DFT results

Ti2TaMn (P4/mmm), Mo substituting for Ti, 1 in 16 by hybrid DFT (HSE06) => density of states within about 0.4 eV of the Fermi level 0.569 states/eV per atom
Nb2Mo2S7Se (Cm) by rev-vdW-DF2 => density of states within about 0.4 eV of the Fermi level 0.536 states/eV per atom